Q: What does PBE0-D3(BJ)/SMD//B3LYP-D4 give for the aqueous cleavage of the Al-N bond of AlCl2(H2O)-NH2 (a cluster model of AlN) by OH⁻ (3 further explicit waters, etchant at 1 mol/L, hydrolysis) (remark: this method missed its lab check; includes the metal's uptake of water; the metal may hold too few waters)?
A: The Gibbs free energy of the reactant complex relative to the separated reactants at 25 °C is -49.6 kJ/mol, the transition-state Gibbs energy with respect to the separated reactants (Al–N scission, 25 °C) is -20.1 kJ/mol and the ΔG of the product complex vs. separated reactants (25 °C) is -51.0 kJ/mol.

Task: estimate the transition-state theory with Eckart tunneling on ωB97M-V//ωB97X-D3(BJ) result for the gas-phase abstraction Cu(hfac)(vtms) + H → Cu(Si(CH2)(CH3)2(CHCH2))(hfac) + H2 (hfac: hexafluoroacetylacetonate, vtms: vinyltrimethylsilane, SiC5H12) (remark: not checked against measurements).
Answer: log10 k at 100 °C (high-pressure limit, k in cm³ molecule⁻¹ s⁻¹) -15.8, log10 k at 200 °C (high-pressure limit, k in cm³ molecule⁻¹ s⁻¹) -14.7, log10 k at 300 °C (high-pressure limit, k in cm³ molecule⁻¹ s⁻¹) -14.0 and log10 k at 400 °C (high-pressure limit, k in cm³ molecule⁻¹ s⁻¹) -13.5

Q: What does rev-vdW-DF2 on r²SCAN+rVV10 geometries give for one Cl2 molecule in amorphous SiO2 of ordinary density, built by bond switching (at one cell's lowest site, centred 3.1 Å from the nearest atom of the undisturbed glass, closest contact Cl to O 2.68 Å) (remark: not checked against measurements; the glass is a bond-switching model)?
A: The binding energy of the dissolved species in the host (free gas as zero, negative if bound) is -0.54 eV.

Q: What does B3LYP-D4/C-PCM with no outer waters give for [Ba(C$_{6}$H$_{4}$O$_{2}$)(H$_{2}$O)$_{6}$] (solvent: water) (distorted dodecahedral, singlet, ligand bound by 2 phenolic O; ligand, in any protonation state: catecholate)?
A: The shortest bond length from Ba to the ligand's phenolic O is 2.701 Å, the longest bond length from Ba to the ligand's phenolic O is 2.725 Å, the shortest Ba–O(aqua) bond length is 2.801 Å and the d$_{max}$(Ba–OH2) is 2.979 Å.